DFT results

Within HSE06, an O vacancy with extra F near the As-terminated In0.5Ga0.5As(001)/Al2O3 interface (depth 2.8 Å into a-Al2O3 above interface 1, the upper In0.5Ga0.5As(001) face with As termination) (remark: one site in one model; not checked against measurements) is found to have an Eb (>0 bound) vs. interstitial F at 4.9 Å in a-Al2O3, EF = E_VBM(In0.5Ga0.5As) of 2.08 eV, a fluorine binding energy relative to the interstitial 4.9 Å inside amorphous Al2O3, with the Fermi level at the middle of the In0.5Ga0.5As band gap (positive if bound) of 1.56 eV and a F dissociation energy to an interstitial site 4.9 Å into a-Al2O3, EF at the In0.5Ga0.5As CBM (positive if bound) of 1.04 eV.